When PtAuIn4 (space group No. 166) (+2.25% biaxial strain in the (0001) plane, other dimensions held) is calculated with PBE, the DOS within ~0.2 eV of E_F is 0.371 states/eV per atom, the E_strain is 10.73 meV atom⁻¹ and the average of the two in-plane principal stresses (tension taken as positive) is 2.950 GPa.
When HfTiVN3 (space group No. 156) (at 8 GPa) is calculated with r2SCAN, the DOS within ~0.2 eV of E_F is 0.468 states/eV per atom.
When Pb3C2Ge (space group P3m1) is calculated with LDA, the DOS within ~0.2 eV of E_F is 0.219 states/eV per atom.
When cubic ZrN is calculated with PBEsol, the DOS within ~0.2 eV of E_F is 0.328 states/eV per atom and the ⟨v_F⟩ is 10.32 10⁵ m/s.
When CoCu (space group No. 12) (-1.6% uniaxial strain along [100]) is calculated with PBE (remark: doubtful: the average over energy may be far from the value at the Fermi level itself, and can even change the other way), the DOS within ~0.2 eV of E_F is 0.914 states/eV per atom, the ⟨v_F⟩ is 2.739 10⁵ m/s and the spin polarisation near the Fermi level is -61.53 %.
When LiZnSn2 (space group No. 164) is calculated with PBE, the DOS within ~0.2 eV of E_F is 0.352 states/eV per atom and the ⟨v_F⟩ is 8.850 10⁵ m/s.
When Mn6Zn2BN (space group No. 123) is calculated with r2SCAN, the DOS within ~0.2 eV of E_F is 0.396 states/eV per atom, the spin polarisation near the Fermi level is -16.06 % and the maximum spin magnetic moment on a single atom is 3.002 μB.
We ran LDA on a 2D sheet of MoPtS4 and found that its DOS within ~0.2 eV of E_F is 0.527 states/eV per atom.
When VMoN2 (space group No. 164) (+1.2% biaxial strain in the (0001) plane) is calculated with revTPSS, the DOS within ~0.2 eV of E_F is 0.477 states/eV per atom and the ⟨v_F⟩ is 4.826 10⁵ m/s.
We ran MS2 on Sc4RuZnGa2 (space group No. 166) (-2.25% uniaxial strain along [0001]) and found that its DOS within ~0.2 eV of E_F is 0.450 states/eV per atom.
We ran PBEsol on HfZrTiN3 (space group No. 156) and found that its DOS within ~0.2 eV of E_F is 0.340 states/eV per atom.
We ran PBE on Fe4CoPtNi2 (space group No. 123) and found that its DOS within ~0.2 eV of E_F is 1.099 states/eV per atom, its spin polarisation near the Fermi level is -75.07 % and its maximum spin magnetic moment on a single atom is 2.792 μB.
We ran PBEsol on Ca2Au2Pb (space group No. 127) and found that its DOS within ~0.2 eV of E_F is 0.398 states/eV per atom.
We ran WC on W3Ag (space group No. 10) (at 5 GPa) and found that its DOS within ~0.2 eV of E_F is 0.647 states/eV per atom.
We ran PBE on L12 NbCo3 (-1% biaxial strain in the (001) plane) and found that its DOS within ~0.2 eV of E_F is 1.022 states/eV per atom, its ⟨v_F⟩ is 2.542 10⁵ m/s, its E_strain is 3.074 meV atom⁻¹ and its average of the two in-plane principal stresses (tension taken as positive) is -3.880 GPa.
We ran r2SCAN on HfSiGe2 (space group P-4m2) and found that its DOS within ~0.2 eV of E_F is 0.298 states/eV per atom and its ⟨v_F⟩ is 3.297 10⁵ m/s.
When Re2N3F3 (space group No. 5) is calculated with PBE (remark: doubtful), the DOS within ~0.2 eV of E_F is 0.125 states/eV per atom.
When AuIn (space group No. 65) is calculated with PBE+D3(BJ), the DOS within ~0.2 eV of E_F is 0.408 states/eV per atom and the ⟨v_F⟩ is 9.109 10⁵ m/s.
We ran r2SCAN on TiPtNi2Si4 (space group No. 6) (at 10 GPa) and found that its DOS within ~0.2 eV of E_F is 0.497 states/eV per atom.
We ran PBEsol on La2Sc2SnSi (space group No. 107) (-0.5% biaxial strain in the (001) plane) and found that its DOS within ~0.2 eV of E_F is 1.351 states/eV per atom, its E_strain is 0.476 meV atom⁻¹ and its average of the two in-plane principal stresses (tension taken as positive) is -0.573 GPa.
We ran PBE on Hf2ZrTiN4 (space group No. 65) and found that its DOS within ~0.2 eV of E_F is 0.371 states/eV per atom.
When Cr2VTe4 (space group No. 12) (-2% biaxial strain in the (001) plane) is calculated with LDA, the DOS within ~0.2 eV of E_F is 0.619 states/eV per atom, the spin polarisation near the Fermi level is 35.79 % and the maximum spin magnetic moment on a single atom is 2.830 μB.
We ran r²SCAN+rVV10 on cubic perovskite BaNbO3 (space group Pm-3m) (at 6 GPa) and found that its DOS within ~0.2 eV of E_F is 0.245 states/eV per atom.
When ZrMoSe4 (space group No. 187) is calculated with rVV10 (remark: doubtful), the DOS within ~0.2 eV of E_F is 0.198 states/eV per atom.